{"compound": "HfMoO₅", "space_group": "Pmc2₁, orthorhombic", "method": "DFT (PBEsol)", "E_f [eV per atom]": -2.41}
{"compound": "orthorhombic OsB2", "space_group": "Pmmn", "method": "r2SCAN+rVV10", "remark": "doubtful: it includes the strain energy of another functional's geometry", "E_f [eV per atom]": -0.22}
{"compound": "TbYZr₂Ru₄Cu₄", "space_group": "P3m1, trigonal", "method": "PET-OMat-S (machine-learned potential)", "E_f [eV per atom]": -0.25}
{"compound": "CdI2-type hafnium disulfide", "system": "2D form, 1 layer", "method": "optB86b-vdW", "remark": "doubtful: it includes the strain energy of another functional's geometry", "E_f [eV per atom]": -1.66}
{"compound": "Sb₈Se₃S₉", "space_group": "Pm, monoclinic", "method": "r2SCAN meta-GGA", "remark": "doubtful: it includes the strain energy of another functional's geometry", "E_f [eV per atom]": -0.28}
{"compound": "K₃S₂O", "space_group": "P3, trigonal", "method": "DFT-LDA", "E_f [eV per atom]": -1.30}
{"compound": "SnGe₂SeTe₂", "space_group": "Cm, monoclinic", "method": "DFT (PBE)", "E_f [eV per atom]": -0.18}
{"compound": "MnFe2", "space_group": "Fmmm", "method": "DFT (PBE)", "remark": "doubtful: it includes the strain energy of another functional's geometry", "E_f [eV per atom]": 0.09}
{"compound": "ScY₂AlO₆", "space_group": "P6̄m2, hexagonal", "method": "r2SCAN+D3(BJ)", "E_f [eV per atom]": -3.73}
{"compound": "Pd₃PtGe₂Si₂", "space_group": "Pm, monoclinic", "method": "DFT (PBE)", "remark": "doubtful: it includes the strain energy of another functional's geometry", "E_f [eV per atom]": -0.46}
{"compound": "Mg₂MnB₆", "space_group": "C2/m, monoclinic", "method": "DFT (PBEsol)", "E_f [eV per atom]": -0.15}
{"compound": "TaW₂Ge₂Si₄", "space_group": "Cm, monoclinic", "method": "DFT (PBEsol)", "E_f [eV per atom]": -0.33}
{"compound": "NaCuCl₂", "space_group": "P3m1, trigonal", "method": "r2SCAN+D3(BJ)", "E_f [eV per atom]": -1.24}
{"compound": "Cr₂In", "space_group": "I4/mmm, tetragonal", "method": "r2SCAN meta-GGA", "E_f [eV per atom]": 0.44}
{"compound": "Zr₃CN₂", "space_group": "P3̄m1, trigonal", "method": "PET-OMat-S (machine-learned potential)", "E_f [eV per atom]": -1.55}
{"compound": "RbNa3Mg4F12", "space_group": "Im-3m", "method": "DFT (PBE)", "E_f [eV per atom]": -3.21}